compound	space group	case	method	remark	result
amorphous mixed oxide of indium, gallium and zinc in the atomic proportions 3:1:1	-	O atom (bonded to 3 In and 1 Zn; 3.29 Å from the defect) at an O vacancy (charge 0; the missing O was bonded to 2 In and 1 Ga; nearest metals In at 1.6 Å, Ga at 1.7 Å, In at 2.2 Å, In at 3.1 Å and Zn at 3.5 Å)	LAK on r2SCAN geometries	such values missed their lab check; a learned potential made the glass	¹⁷O quadrupole coupling C_Q (eQV_zz/h) -1.57 MHz
amorphous In-Ga-Zn oxide (In:Ga:Zn = 1:1:2)	-	O atom (bonded to 1 In, 1 Ga and 1 Zn; 3.09 Å from the defect) at interstitial H (charge -1; as H on metal; nearest metals Zn at 1.6 Å, Ga at 1.8 Å, Zn at 2.9 Å, Ga at 3.0 Å and Ga at 3.3 Å)	r2SCAN	such values missed their lab check; a learned potential made the glass; usually not the lowest form at this charge; includes a lasting rearrangement of the glass	¹⁷O quadrupole coupling C_Q (eQV_zz/h) 4.49 MHz; η$_Q$ 0.45
clean W(110)	-	band of the bend of CH bonded to two C and W (mixed with the C-C stretch of CH bonded to two C and W; the highest in wavenumber of 7 such; 3 modes per cell) at the reacting site after the step aniline → NHPh* + H* (aniline dissociates at a bond to H), 1.1 nm² cell	r2SCAN+rVV10	the product may have lower forms	assigned motion's contribution to the vibrational band 56 %
amorphous oxide of Ga and Zn in the atomic ratio 1:1	-	Ga atom (bonded to 4 O; 3.82 Å from the defect) at interstitial H (charge +1; as a hydroxyl; nearest metals Zn at 2.3 Å, Ga at 2.6 Å, Ga at 2.6 Å, Zn at 2.6 Å and Zn at 2.7 Å)	LAK on r2SCAN geometries	such values missed their lab check; a learned potential made the glass	⁷¹Ga C_Q -22.1 MHz
amorphous In-Ga-Zn oxide (In:Ga:Zn = 2:1:2)	-	mean spectrum of 8 random O atoms, defect-free, quenched sample 7, 1 eV broadening, energy scale calibrated to ZnO's measured peak	r2SCAN with a full core hole	not checked against measurements; a learned potential made the glass	cross section at the 1st of 2 maxima in the O K-edge NEXAFS spectrum 0.91 Mb; oxygen K-edge photoabsorption cross section at peak 2 of 2 0.83 Mb
Ga vacancy with added 3 H near the interface of amorphous Al2O3 on β-Ga2O3(-201)	-	2.3 Å into the β-Ga2O3 from interface 1	HISS	one site in one model; includes a wider rearrangement of the stack; not checked against measurements	energy released on binding 3 free H atoms at constant charge 0 16.43 eV; binding energy (positive if bound) relative to 3 free H atoms (Fermi level at the VBM of β-Ga2O3) 12.22 eV
formation of SiF$_2$(OH)$_2$ and GeH$_4$ from HF and SiF(OH)$_2$(GeH$_3$) in aqueous solution	-	undissociated molecules at 1 mol/L in pure water, no explicit solvent	DLPNO-CCSD(T)/CBS//B3LYP-D4 plus ωB97M-V/SMD solvation	checked against only a few measurements; the continuum hydrates HF too weakly	ΔG at 25 °C -138.4 kJ mol⁻¹
Ge	-	gallium–fluorine defect pair (Ga$_{Ge}$–F$_{i}$), at the measured lattice, charge 0, C1 but nearly Cs symmetry, local vibrational mode: the highest of 2, mainly a stretch of Ge-F	RPBE	-	harmonic frequency calculated in the 64-atom host supercell with one k-point 485 cm^-1
OH-terminated α-cristobalite SiO$_2$(101) with 4.9 single Si-OH groups per nm²	-	band of the Si-O stretch of OH bonded to Si (mixed with the motion of the slab's own bonds; the higher in wavenumber of 2 such; one mode per cell) at the reacting site before the step O-HfCl3* + O → O-HfOCl2* + Cl (earlier: HfCl4 binds at O-H and loses Cl as HCl), 1.6 nm² cell	PBEsol	not checked against measurements; rough, from few k-points	IR intensity per cell summed over both in-plane directions 110 km/mol
H-covered Si$_{0.5}$Ge$_{0.5}$(100) surface (2×1, 1 H on each dimer atom)	-	etch step (*GeH)(*Si)2SiH + H(g) → (*Si)2SiH2 + *GeH• (H• breaking the Si-Ge dimer bond, from the Si side), at a site with one Si that starts bonded to H at 1.49, Si at 2.35, Si at 2.36 and Ge at 2.46 Å, whose 2.46 Å bond breaks, 1.22 nm² cell	HSE06-D3(BJ)//r2SCAN+rVV10 with a ωB97M-V cluster correction	not checked against measurements; one random arrangement of the alloy	energy of the product state with respect to the non-interacting reactants -1.54 eV
ordered AlSb$_{0.5}$As$_{0.5}$	P$\bar{4}$m2	sodium interstitial (Na$_{i}$), an ordered alloy, in the growth that favours it most, with chemical potentials relative to the elements of -0.67 eV for Na	r2SCAN+rVV10 with HSE06 band edges	a lower state may be missing; not checked against measurements	formation energy at the VBM for charge state +1 0.05 eV; formation energy for E$_F$ in the middle of the band gap 0.71 eV
Ir(111)-(2×2) with 0.25 ML of O in fcc sites	-	Cl atom (bonded to Mo; Cl-Mo 2.29 Å) of intact adsorbed MoCl5, coverage 0.98 per nm²	PBEsol ΔSCF on r2SCAN+rVV10 geometries	its lab check passed, but had no case like this; may be in another magnetic state; at best metastable, as a reacted form is lower; a bond of the surface opens	Cl 2p3/2 core-level binding energy (CLBE, Fermi-level reference, aligned to one measured peak) 197.45 eV
extra H atom on IrAl(110) (Al/Ir termination) at a pre-existing H coverage of 11.7 nm⁻²	-	1.02 nm² cell	rev-vdW-DF2	this method missed its lab check on clean surfaces	E$_{form}$ (ref. H$_2$(g)) -0.47 eV; shift in adsorption energy vs. the clean surface (positive if weaker) 0.15 eV
the reaction Al(CH3)3* + NiCl2* → Al(CH3)3Cl* + NiCl* on Al-terminated Ni2Al3(10-11)	-	-	r2SCAN+rVV10//rev-vdW-DF2	this method puts whole depositions too far uphill	ΔE$_{rxn}$ (species adsorbed separately) 0.18 eV
clean Ag(111)	-	ordered monolayer of the carboxylic acid C12H24O3 (R-COOH → RCOO* + ½ H2, R = 11-hydroxyundecyl)	BEEF-vdW on rev-vdW-DF2 geometries	this kind of calculation missed its lab check	optimal packing density among 3.97, 4.63 and 5.56 (lowest energy per molecule) 4.63 molecules/nm²
Be-doped antipolar orthorhombic Pbca ZrO$_2$ with 3.12% Be on the cation sites and 1.56% charge-compensating O vacancies on the O sites	-	clamped to the polar phase's (111) plane at +2% biaxial strain, in its own lowest orientation, one quasi-random Zr31BeO63 cell	r2SCAN+rVV10	-	cell volume normalised by the number of cation sites 34.66 Å³; mean of the two in-plane normal stresses (positive in tension) 8.1 GPa
CCO adsorbed on Rh(111) precovered with 3.0 CHC per nm²	-	1.01 nm² cell	rev-vdW-DF2	-	minimum adsorbate–surface C–Rh distance 1.96 Å; C–C bond length in the adsorbate 1.39 Å; C–O bond distance in the adsorbate 1.19 Å
Ir solute at the Σ9(114)[1$\bar{1}$0] STGB in bcc Mo	-	most stable site, one solute atom per 0.84 nm²	r2SCAN	-	d$_{min}$(Ir-Mo) at the Ir solute 2.52 Å; Bader charge on the Ir solute atom -1.54 e; Voronoi volume of the Ir solute 14.8 Å³
a shorted capacitor of polar (Pca21) Hf0.5Zr0.5O2 (001) between Si-ended CoSi2(001) electrodes	-	8 cation planes thick, ordered alloy, fluorite-type CoSi2 strained to fit the film, abrupt single-domain model, polarization counted from cubic fluorite, with 1/2 H added for each outermost cation at its top interface, polarized away from the top interface	TASK on r2SCAN+rVV10 geometries	not checked against measurements; the electrode is strained by up to 5.1%	internal electric field along the film normal (positive along the polarization) 0.8 MV/cm
amorphous mixed oxide of indium, gallium and zinc in the atomic proportions 10:1:1	-	O atom (neighbours In at 2.06 Å (which has 5 O), In at 2.09 Å (6 O), In at 2.09 Å (6 O); 2.95 Å from the defect) at an O vacancy (charge 0; the missing O was bonded to 4 In; nearest metals In at 1.7 Å, In at 2.0 Å, In at 2.5 Å, In at 2.9 Å and Zn at 3.7 Å)	LAK ΔSCF on r2SCAN geometries	not checked against measurements; a learned potential made the glass	E$_B$(O 1s) − ⟨E$_B$(O 1s, defect-free film)⟩ 0.01 eV
clean ($\bar{1}$11) facet of m-HfO$_2$	-	band of the Mo-Cl stretch of Cl bonded to Mo (one mode per cell) at the reacting site after the step MoCl5 → MoCl4* + Cl*, 1.3 nm² cell	r2SCAN+rVV10	not checked against measurements; the product may have lower forms	infrared intensity per cell for polarization perpendicular to the surface 70 km/mol
Ni$_3$Si	Pm$\bar{3}$m	interstitial niobium diffusion	PBEsol on r2SCAN geometries	not checked against measurements; a lower, disordered structure isn't counted	migration energy for three-dimensional diffusion 1.99 eV; formation energy of the highest transition state for Nb migration, referenced to bulk Nb 6.23 eV
AlN (wurtzite), In content 16.7% and Y content 16.7% of cation sites	-	stress-free, one quasi-random Al32In8Y8N48 cell	HSE06 on r2SCAN+rVV10 geometries	this method missed its lab check	calculated band gap (counting any defect levels) 3.4 eV
oxidative attack of aqueous H$_2$SO$_5$ on the Si–C bond of the Si(OH)$_2$F-CH$_3$ cluster used to model a low-κ organosilicate	-	3 further explicit waters, etchant at 1 mol/L, its parts already together, multistep oxidation	ωB97M-V/C-PCM//B3LYP-D4	this method missed its lab check; probably too high, as this functional overestimates saddles with a long O-O bond	Gibbs energy of TS II relative to the separated reactants, C–O bond formation, Si–C bond cleavage, O–O bond cleavage and H transfer, 25 °C 140.8 kJ mol⁻¹
aqueous germanium–hydrogen bond oxidation in the Ge(SiH$_3$)$_2$(OH)–H cluster model of SiGe with HO$_2$⁻ as the oxidizing agent	-	3 further explicit waters, etchant at 1 mol/L, one-step oxidation	ωB97M-V/SMD//B3LYP-D4	this method missed its lab check; probably too high, as this functional overestimates saddles with a long O-O bond	TS free energy vs. isolated reactants (Ge-O and H-O made, Ge-H and O-O broken, with H transfer) at 25 °C 112.9 kJ mol⁻¹
a layer of atomic N on the Si/Ti-terminated Ti5Si3(0001) surface	-	4.2 N atoms/nm²	rev-vdW-DF2	this method missed its lab check on pure metals; metastable, as a structure with one of the layer's atoms under the surface lies lower	⟨E$_{ads}$⟩ per N, reference NH$_3$(g) − 3/2 H$_2$(g), negative if exothermic -0.90 eV
isolated AlN(0001) slab of 7 cation planes built from the P6_3mc wurtzite phase	-	2×2 cell, with 3 × (OH⁻ added on the positive face and H⁺ added on the negative face), doped with 1 In for Al per 33 Å² cell, dopants in the outermost cation layer at the polarization's positive face	one-shot HSE06 on r2SCAN+rVV10 orbitals and geometries	not checked against measurements; sensitive to the arrangement of H; the k-mesh can miss a band edge	ionisation potential at the positive polar surface 5.30 eV; ionization potential of the negatively polarized surface 3.36 eV; electron affinity E$_{vac}$ − E$_C$ on the side with positive bound polarization charge 2.75 eV; electron affinity of the negative polar surface 0.82 eV; calculated band gap (counting any surface states) 2.5 eV
bare Cu(111)	-	surface Cu atom (bonded to 9 Cu, and to O of the adsorbate; 0.1 Å above the adsorbate-free surface's top heavy atom) beside intact adsorbed tBuOH, coverage 1.14 per nm²	r2SCAN+rVV10	-	shortest Cu–Cu bond length 2.53 Å; longest Cu–Cu bond length 2.56 Å; Cu–O(ads) bond length 2.16 Å
gas-phase insertion SiH(N(CH3)2)3 + SiCl2 → CH3N(CH3)Si(N(CH3)2)(SiHCl2)N(CH3)CH3	-	-	transition-state theory with Eckart tunneling on ωB97M-V//ωB97X-D3(BJ)	this method missed its lab check on rates; may be far slower at low pressure	decadic logarithm of the fraction of reactive collisions in the infinite-pressure limit at 100 °C -11.2; decadic logarithm of the fraction of reactive collisions in the infinite-pressure limit at 200 °C -10.1; decadic logarithm of the fraction of reactive collisions in the infinite-pressure limit at 300 °C -9.4; decadic logarithm of the fraction of reactive collisions in the infinite-pressure limit at 400 °C -8.8
BaO:Ca (rock salt, 4 Ca_Ba in 16 f.u.)	-	one quasi-random cell, stress-free	HSE06 on r2SCAN+rVV10 geometries	not checked against measurements	total energy minus that of 0.75 rock-salt BaO + 0.25 rock-salt CaO 143.2 meV per formula unit
reaction [CH3][N]1[SiH2]2[N]([CH3])[C]12[CH3]* → cyclo[C(CH3)(NCH3)N(CH3)SiH2]* on Ni/Si-terminated NiSi(010) (axes b < a < c)	-	-	harmonic transition-state theory on optB88-vdW//rev-vdW-DF2	the same calculation in rev-vdW-DF2 missed its lab check on barriers; a bond is so stretched that an adsorbate may be little more than its pieces; further bonds break past the saddle	log10(k$_1$/s⁻¹), forward step, T = 200 °C 7.1; log10(k$_1$/s⁻¹), forward step, T = 300 °C 8.3; log10(k$_1$/s⁻¹), forward step, T = 400 °C 9.1
gaseous SnMe2(OMe)2	-	name: dimethoxodimethyltin	binary-encounter-Bethe (BEB) theory on G0W0 levels//ωB97X-D3(BJ)	not checked against measurements	electron ionization (EI) cross-section peak energy 76 eV